First-principles data

PBEsol ΔSCF on r²SCAN+rVV10 geometries predicts that an O atom (bonded to Mo) of intact adsorbed MoOCl4 on clean monoclinic HfO2(-111) surface (areal coverage of 0.76 per square nanometer) (remark: its lab check passed, but had no case like this; less sure, as electrons probably drifted into a level that the hole pulls down) has an O 1s core-level binding energy (CLBE, from the surface's pre-adsorption vacuum level, aligned to one measured peak) of 536.77 eV and a XPS chemical shift of O 1s from the substrate component of 1.12 eV.